Computed values

According to PBEsol on HSE06 geometries, Mn on Ga's site next to Sc on Ga's site in wurtzite GaN (P63mc) (charge 0, spin 2, about Cs symmetry, nucleus: Ga with 4 N at 1.94 to 1.96 Å, 3.12 Å from the atom with the most spin, mean of 2 alike) has a nuclear quadrupole coupling constant (NQCC) of gallium-69 of 5.82 MHz and a Voronoi atomic spin population ρ of 0.006 electrons.